{"compound": "Ga5AlN2As4", "space_group": "Cm", "method": "MS-B86bl", "density of states N(E) averaged over approximately EF ± 0.4 eV [states/eV per atom]": 0.030}
{"compound": "Mg2Cd5ZnO8", "space_group": "P4mm, tetragonal", "method": "rev-vdW-DF2", "density of states N(E) averaged over approximately EF ± 0.4 eV [states/eV per atom]": 0.192}
{"compound": "Fe2NiZnC", "space_group": "P4/mmm", "system": "spins up-up-down", "method": "DFT (r2SCAN)", "density of states N(E) averaged over approximately EF ± 0.4 eV [states/eV per atom]": 0.537, "DOS spin polarization near EF [%]": -21.50, "highest spin moment of any atom [μ_B]": 2.345}
{"compound": "TiNb2WCo2", "space_group": "I4mm", "method": "DFT (r2SCAN)", "density of states N(E) averaged over approximately EF ± 0.4 eV [states/eV per atom]": 1.041}
{"compound": "Ba2Nb5O9", "space_group": "P4/mmm, tetragonal", "system": "(001)-plane biaxial strain: +3%, cell clamped out of plane", "method": "r²SCAN+SOC", "density of states N(E) averaged over approximately EF ± 0.4 eV [states/eV per atom]": 0.190, "E_strain [meV atom⁻¹]": 34.49, "mean in-plane stress σ∥ (positive = tensile) [GPa]": 12.68}
{"compound": "TiPt3S3Te4Se", "space_group": "Cm, monoclinic", "system": "ε_biax = +2.4% in the (100) plane", "method": "HSE06+D3(BJ)", "density of states N(E) averaged over approximately EF ± 0.4 eV [states/eV per atom]": 0.189}
{"compound": "Nb4Mo8IrRh3", "space_group": "Cm, monoclinic", "system": "ε_biax = -1.5% in the (001) plane", "method": "r²SCAN+SOC", "density of states N(E) averaged over approximately EF ± 0.4 eV [states/eV per atom]": 1.001}
{"compound": "Mo4ReS6Te4", "space_group": "R3m, rhombohedral", "system": "P = 2 GPa", "method": "DFT (LDA)", "density of states N(E) averaged over approximately EF ± 0.4 eV [states/eV per atom]": 0.279}
{"compound": "TaTi4S7Se3", "space_group": "P3m1", "system": "on the lattice of TaSn4S7Se3", "method": "vdW-DF", "density of states N(E) averaged over approximately EF ± 0.4 eV [states/eV per atom]": 0.563}
{"compound": "TaNbC2", "space_group": "P2/m, monoclinic", "system": "ordered variant in P2/m", "method": "WC", "density of states N(E) averaged over approximately EF ± 0.4 eV [states/eV per atom]": 0.341}
{"compound": "Ca2LuPd7P3", "space_group": "I-4m2, tetragonal", "method": "DFT (PBEsol)", "density of states N(E) averaged over approximately EF ± 0.4 eV [states/eV per atom]": 0.356, "Hill shear modulus [GPa]": 46.84, "Hill-averaged Young's modulus [GPa]": 125.7, "c11 [GPa]": 189.8, "c12 [GPa]": 91.60, "c13 [GPa]": 108.0}
{"compound": "HfNbS4", "space_group": "P-3m1, trigonal", "method": "SCAN", "density of states N(E) averaged over approximately EF ± 0.4 eV [states/eV per atom]": 0.350}
{"compound": "Bi3S3Se2", "space_group": "I4/mmm, tetragonal", "method": "r²SCAN-L", "density of states N(E) averaged over approximately EF ± 0.4 eV [states/eV per atom]": 0.471}
{"compound": "ScIn2SiTe2", "space_group": "C2/c, monoclinic", "system": "P = 1 GPa", "method": "optB88-vdW", "density of states N(E) averaged over approximately EF ± 0.4 eV [states/eV per atom]": 0.366}
{"compound": "C8H6N2O2Te4", "space_group": "P-1, triclinic", "system": "ε_biax = -1% in the (010) plane", "method": "HSE06+D3(BJ)", "density of states N(E) averaged over approximately EF ± 0.4 eV [states/eV per atom]": 0.056, "E_strain [meV atom⁻¹]": 0.085, "mean in-plane stress σ∥ (positive = tensile) [GPa]": -0.223}
{"compound": "Ba7GaBi2O2", "space_group": "I4/mmm, tetragonal", "method": "DFT (r2SCAN)", "density of states N(E) averaged over approximately EF ± 0.4 eV [states/eV per atom]": 0.458}